Calculated properties

1. orthorhombic BaSr2Ga [Cmcm, orthorhombic]: r2SCAN saturation magnetization 0.065 T, P(EF) 29 %
2. orthorhombic Ti4VIr3 [Pmmm, orthorhombic]: r2SCAN absorptive part of the interband relative permittivity at 3 eV 19, absorptive part of the interband relative permittivity at 5 eV 14
3. CuFe3(PO4)4 [Pm]: r2SCAN+U shifted to the HSE06 gap calculated blueshift of the absorption onset from the bandgap 0.19 eV, direct optical absorption onset E_onset at 10 μm⁻¹ 1.65 eV, 589 nm absorption coefficient due to k-conserving transitions 2.2 per μm, ideal solar cell efficiency η (thickness L = 0.5 μm, direct absorption) 25.3 %
4. KBr2Cl6 [C2/c]: r2SCAN+rVV10 per-atom electron population of the occupied K(3p) states 6.0, occupied K 3p band center relative to the Fermi level -11.87 eV, per-atom electron population of the occupied Br(4p) states 4.7, occupied Br 4p band center relative to the Fermi level -2.63 eV, per-atom electron population of the occupied Cl(3p) states 5.2, occupied Cl 3p band center relative to the Fermi level -2.17 eV
5. YAg3Zn2 [P63/mmc]: r2SCAN reflectance at a wavelength of 450 nm 56 %, reflectance at a wavelength of 550 nm 70 %, reflectance at a wavelength of 633 nm 76 %, reflectance at a wavelength of 650 nm 77 %
6. orthorhombic HfIr6Zn5 [Cmmm, orthorhombic]: r2SCAN heat of formation -0.41 eV per atom
7. tetragonal La2Zn4Ga3Si [P-4m2, tetragonal]: r2SCAN bulk modulus B 80 GPa
8. rhombohedral BaAg2Al [R-3m, rhombohedral]: r2SCAN reflectance at a wavelength of 450 nm 42 %, reflectance at a wavelength of 550 nm 66 %, reflectance at a wavelength of 633 nm 70 %, reflectance at a wavelength of 650 nm 69 %
9. rhombohedral ScRh3Si7 [R-3c, rhombohedral]: r2SCAN absorptive part of the interband relative permittivity at 0.5 eV 8.6, absorptive part of the interband relative permittivity at 0.75 eV 8.5, absorptive part of the interband relative permittivity at 1 eV 17, absorptive part of the interband relative permittivity at 1.25 eV 22, absorptive part of the interband relative permittivity at 1.5 eV 22, absorptive part of the interband relative permittivity at 2 eV 20
10. monoclinic Sc2Pt3Cu4 [C2/m, monoclinic]: r2SCAN plasma energy 3.93 eV, square root of the mean-square Fermi velocity 4.45 ×10⁵ m/s, ρλ 15.4 ×10⁻¹⁶ Ω m², lowest plasma frequency ωp 3.27 eV, maximum plasma energy ħω_p 4.24 eV, resistivity × MFP along the best axis 13.5 ×10⁻¹⁶ Ω m²
11. tetragonal ordered Zr0.5Ti1.5Mo [P4/mmm, tetragonal]: r2SCAN reflectance at a wavelength of 450 nm 54 %, reflectance at a wavelength of 550 nm 57 %, reflectance at a wavelength of 633 nm 58 %, reflectance at a wavelength of 650 nm 59 %
12. cubic ScIrCuSn [F-43m, cubic]: r2SCAN per-atom electron population of the occupied Sc(3d) states 2.0, occupied Sc 3d band center relative to the Fermi level -2.53 eV, per-atom electron population of the occupied Ir(5d) states 8.2, occupied Ir 5d band center relative to the Fermi level -2.72 eV, per-atom electron population of the occupied Cu(3d) states 9.7, occupied Cu 3d band center relative to the Fermi level -3.37 eV
13. tetragonal EuCuSF [P4/nmm, tetragonal]: r2SCAN+U average spin moment per Eu atom including induced moments 6.99 Bohr magnetons
14. trigonal Cs3Rb2NaAs2 [P3m1, trigonal]: r2SCAN+rVV10 shifted to the HSE06 gap calculated blueshift of the absorption onset from the bandgap 0.34 eV, direct optical absorption onset E_onset at 10 μm⁻¹ 1.54 eV, 589 nm absorption coefficient due to k-conserving transitions 37 per μm, ideal solar cell efficiency η (thickness L = 0.5 μm, direct absorption) 8.6 %
15. triclinic AmMoO4Br [P-1, triclinic]: r2SCAN average Bader charge of Am 2.18 e, average Bader charge of Mo 2.75 e, average Bader charge of O -1.07 e, average Bader charge of Br -0.67 e
16. triclinic Dy2CdGe4O12 [P-1, triclinic]: r2SCAN electron effective mass along a direction 15° from [1−11] 0.40 m₀, electron effective mass along a direction 20° from [10−1] 0.41 m₀, electron effective mass along a direction 15° from [110] 0.42 m₀
17. CaY4In5 [P4/mmm]: r2SCAN DOS at the Fermi level 0.55 per eV per atom
18. PbCuAsS3 [Pmn21]: r2SCAN average Bader charge of Pb 1.09 e, average Bader charge of Cu 0.51 e, average Bader charge of As 0.81 e, average Bader charge of S -0.80 e
19. orthorhombic Li2AgBr2Cl [Cmc21, orthorhombic]: r2SCAN+rVV10 electron effective mass m* 0.44 m₀
20. orthorhombic RbPa2Se5 [Immm, orthorhombic]: r2SCAN+rVV10 shortest Pa–Se bond length 2.75 Å, shortest Rb–Se bond length 3.59 Å
21. tetragonal HfZrAuIn [P4mm, tetragonal]: r2SCAN plasma energy 4.56 eV, square root of the mean-square Fermi velocity 4.94 ×10⁵ m/s, ρλ 12.5 ×10⁻¹⁶ Ω m², lowest plasma frequency ωp 3.60 eV, maximum plasma energy ħω_p 4.97 eV, resistivity × MFP along the best axis 10.3 ×10⁻¹⁶ Ω m²
22. Cs3LaTb2Te6 [C2/m]: r2SCAN+rVV10 volume per atom 40.3 Å3/atom
23. Ca2Mn2C2N [C2/m]: r2SCAN per-atom electron population of the occupied Mn(3d) states 5.6, occupied Mn 3d band center relative to the Fermi level -3.06 eV, per-atom electron population of the occupied C(2p) states 3.6, occupied C 2p band center relative to the Fermi level -3.71 eV, per-atom electron population of the occupied N(2p) states 4.5, occupied N 2p band center relative to the Fermi level -4.41 eV
24. cubic ScFe3C [Pm-3m, cubic]: r2SCAN bulk modulus B 110 GPa
25. CrSbBr6 [C2]: HSE06 maximum absolute local magnetic moment on Cr (atomic-sphere integration) 2.91 Bohr magnetons
26. triclinic C12H24Ba2Cl2N4NiO18 [P-1, triclinic]: r2SCAN+U+rVV10 volume per atom 10.5 Å3/atom
27. orthorhombic Sc3Mg2Ni2 [Cmmm, orthorhombic]: r2SCAN maximum sphere-projected spin moment 0.29 Bohr magnetons
28. tetragonal Y8MgS4 [I4/m, tetragonal]: r2SCAN+rVV10 worst-axis resistivity scaling figure of merit ρ0 × λ 33.4 ×10⁻¹⁶ Ω m²
29. orthorhombic La2NiN [Cmcm, orthorhombic]: r2SCAN avg. Bader vol. (La) 22.5 Å3, avg. Bader vol. (Ni) 19.9 Å3, avg. Bader vol. (N) 17.0 Å3
30. rhombohedral YbZrAs2 [R-3m, rhombohedral]: r2SCAN shortest Zr–As bond length 2.75 Å, shortest Yb–As bond length 2.86 Å
31. cubic ThCoBi [F-43m, cubic]: r2SCAN + SOC SOC-induced valence-band spin splitting 0.00 meV, conduction band spin-splitting energy 15 meV
32. K2FeF4 [I4/mmm]: r2SCAN+U C11 93.9 GPa, C12 19.7 GPa, C13 28.9 GPa, C33 95.2 GPa, C44 14.5 GPa, C66 15.0 GPa